Simulation summary

Compound & Symmetry & Functional & Remark & Mixing energy relative to SnSi3 and GeSi3 in the P3m1 structure [meV per atom] \\
\hline
trigonal Sn2GeSi9 & P31m & HSEsol & doubtful: it includes the strain energy of another functional's geometry & -2.060 \\